Computed values

Within PET-OMat-S (machine-learned potential), a (010)-oriented MoZrP<sub>2</sub> surface [#44] (film thickness 6.8 Å) is found to have a surface energy γ of 1.7 J/m^2. a (11-20)-oriented Ga<sub>2</sub>AsBi surface [#160] (film thickness 8.5 Å) was studied in vdW-DF-cx (remark: doubtful: it includes the strain energy of another functional's geometry), where its surface energy γ equals 0.5 J/m^2. Within DFT-PBE, a (110)-oriented MoGeSi surface [#107] (film thickness 9.2 Å) (remark: doubtful: it includes the strain energy of another functional's geometry) is found to have a surface energy γ of 1.9 J/m^2. a (11-20)-oriented Pb<sub>5</sub>S<sub>3</sub>SeTe surface [#160] (film thickness 4.3 Å) was studied in PET-OMat-S (machine-learned potential), where its surface energy γ equals 0.2 J/m^2.